Calculated properties

Compound, Symmetry, Functional, Result
Ba2Pt6InAs, R-3m, r²SCAN, per-atom electron population of the occupied Ba(5p) states 6.0; normalized first moment of the occupied Ba 5p projected density of states about E_F -13.74 eV; per-atom electron population of the occupied Pt(5d) states 9.1; normalized first moment of the occupied Pt 5d projected density of states about E_F -3.02 eV; per-atom electron population of the occupied In(5s) states 1.2; normalized first moment of the occupied In 5s projected density of states about E_F -6.69 eV
CaMgAu, "P-62m, hexagonal", r²SCAN, shear modulus G 22.4 GPa; elastic modulus 59.1 GPa; transverse contraction ratio 0.32; mass density 6.15 g/cm^3; bulk modulus 54.0 GPa; A^U 0.29
CoPt3, "C2/m, monoclinic", r²SCAN, real permittivity ε′ at 633 nm -17; imaginary part of the dielectric function at 633 nm 25
La8As3NTe4, "R-3m, rhombohedral", r2SCAN+rVV10, density of states at the Fermi energy including spin-orbit interaction 0.41 per eV per atom